Calculated properties

With HSE06@PBE, we obtain for GeSi5 (Imm2) (at 2 GPa) a calculated smallest direct gap of 1.613 eV. Calculations on tetragonal Ge2 Ni1 Ta1 (I4/mmm, #139) with PET-OMat-S (machine-learned potential) yield an enthalpy of formation of 0.06 eV per atom. With DFT (LDA), we obtain for trigonal As5 Ga2 In4 P1 (P3m1, #156) (under an applied pressure of 3 GPa) a calculated band gap E_g of 0.00 eV. With DFT-PBE, we obtain for spinel ZnSc2O4 an ε_s of 17.8. Calculations on hexagonal Co3 Ge2 Si1 Ti3 (P-6, #174) (-1% biaxial strain parallel to (0001)) with DFT-PBEsol yield an average volume per atom of 12.9 Å³ per atom. With DFT-PBEsol, we obtain for PbHfO3 (P4mm) (-1.6% uniaxial strain along [001]) an a of 4.113 angstrom, a lattice constant c of 4.112 angstrom, a ρ_calc of 10.35 g cm⁻³, an average distance from each atom to its closest neighbor of 2.133 angstrom, a smallest first-neighbour distance of oxygen of 1.975 angstrom and a distance from O to its farthest first-shell neighbor of 2.138 angstrom. Calculations on monoclinic Br3 Cl3 Cs2 Ge2 (Cm, #8) (+0.75% [001]/[010] shear strain) with DFT (LDA) yield an average distance from each atom to its closest neighbor of 2.759 angstrom, a smallest first-neighbour distance of cesium of 3.598 angstrom and a distance from Cs to its farthest first-shell neighbor of 3.861 angstrom. With HSE06@PBE, we obtain for a 2D form of Se2 W1 (both in-plane lattice constants changed by -1%) a calculated smallest direct gap of 2.212 eV.